Computed values

| formula | space group | case | functional | remark | result |
|---|---|---|---|---|---|
| FeRh4Si2 | R-3m | (0001) surface, 19.9 Å film | DFT-r2SCAN | - | N(E) within ~0.2 eV of EF 0.400 states/eV per atom; spin polarization near EF -23.66 %; largest local magnetic moment (spin contribution) 3.321 μB |
| (1 0 0)-oriented Ag5Cu2 surface | C2/m | 4.7 Å thick layer | DFT-HSE06 | - | N(E) within ~0.2 eV of EF 0.270 states/eV per atom |
| SbSe2 | P-3m1 | sheet, 5 layers | vdW-DF2 | - | N(E) within ~0.2 eV of EF 0.808 states/eV per atom |
| (10-10)-oriented Mg3Ir2CuIn3 surface | P-62m | 19.8 Å thick layer | r²SCAN+D3(BJ)-ATM | doubtful | N(E) within ~0.2 eV of EF 0.382 states/eV per atom |
| Co3Zn2Ge2 | - | (0001) film, about 13 Å thick (on the ordered crystal's own axes) | DFT-HSE06 | - | N(E) within ~0.2 eV of EF 0.346 states/eV per atom |
| (1 0 0)-oriented Fe3Co surface | P4/nmm | 4.2 Å thick layer | DFT-HSE06 | - | N(E) within ~0.2 eV of EF 0.293 states/eV per atom; spin polarization near EF -24.62 %; largest local magnetic moment (spin contribution) 3.330 μB |
| (0 0 1)-oriented Hf2N surface | Pnnm | 8.0 Å thick layer | BEEF-vdW | - | N(E) within ~0.2 eV of EF 0.784 states/eV per atom |
| (0 1 0)-oriented La3Al3Si surface | Imm2 | 11.0 Å thick layer | DFT (LDA) | - | N(E) within ~0.2 eV of EF 0.876 states/eV per atom |
| ScZrZn3 | - | (010) thin film, ca. 13 Å thick, in the ordered crystal's own setting | DFT-HSE06 | - | N(E) within ~0.2 eV of EF 0.536 states/eV per atom |
| (1 1 0)-oriented Mo2RhNi surface | Pmmm | 11.0 Å thick layer | TASK | - | N(E) within ~0.2 eV of EF 0.932 states/eV per atom |
| Ba2TaO4 | I4/mmm | - | DFT-PBEsol | - | N(E) within ~0.2 eV of EF 0.296 states/eV per atom; polycrystalline shear modulus in the Voigt-Reuss-Hill approximation 58.19 GPa; aggregate Young's modulus Y (VRH) 151.7 GPa; elastic tensor component C11 259.9 GPa; elastic tensor component C12 63.83 GPa; elastic tensor component C13 74.85 GPa |
| Mg3PtPd | - | (001) thin film, ~9 Å slab cut parallel to {110} of the tetragonal parent structure, with Li occupying the outermost Mg sites | DFT-r2SCAN | - | N(E) within ~0.2 eV of EF 0.337 states/eV per atom |
| Ti3Pt5 | P4/mmm | (110) surface, 7.0 Å film | DFT-PBEsol | doubtful | N(E) within ~0.2 eV of EF 0.491 states/eV per atom |
| Sc4Ru3Si | P4/mmm | (110) surface, 4.6 Å film | SG4 | - | N(E) within ~0.2 eV of EF 0.978 states/eV per atom |
| FeTi2Si2 | P4/mbm | - | BEEF-vdW | - | N(E) within ~0.2 eV of EF 0.610 states/eV per atom; spin polarization near EF -0.08 %; largest local magnetic moment (spin contribution) 1.623 μB |
| (11-20)-oriented Zr2PbC surface | P6_3/mmc | 5.1 Å thick layer | DFT-r2SCAN | doubtful | N(E) within ~0.2 eV of EF 0.584 states/eV per atom |